First-principles data

Si₂Te₃S (space group C2, No. 5) by DFT (PBE) => mean nearest-neighbour (NN) distance of sulfur for a coordination number of 2 2.182 angstrom, mean nearest-neighbour (NN) distance of tellurium for a coordination number of 2 2.542 angstrom
Ge3Sb2S3Te3 (space group Cm) by r2SCAN meta-GGA => mean nearest-neighbour (NN) distance of sulfur for a coordination number of 2 2.522 angstrom
Ge₂Se₃S (space group P1, No. 1) by DFT (PBE) => mean nearest-neighbour (NN) distance of sulfur for a coordination number of 2 2.258 angstrom
Tl₄Se₃S (space group Fmm2, No. 42) by r2SCAN meta-GGA => mean nearest-neighbour (NN) distance of sulfur for a coordination number of 2 2.584 angstrom
Tl4Ga4SeSTe6 (space group Amm2) by DFT (PBE) => mean nearest-neighbour (NN) distance of sulfur for a coordination number of 2 2.330 angstrom
In4Ga4Se6TeS (space group Amm2) by DFT (PBEsol) => mean nearest-neighbour (NN) distance of sulfur for a coordination number of 2 2.312 angstrom
W₂MoS₈O (space group Cmmm, No. 65) by DFT (PBEsol) => mean nearest-neighbour (NN) distance of sulfur for a coordination number of 2 2.300 angstrom
Ga₄Se₃S₃ (space group P1, No. 1) by DFT (PBE) => mean nearest-neighbour (NN) distance of sulfur for a coordination number of 2 2.373 angstrom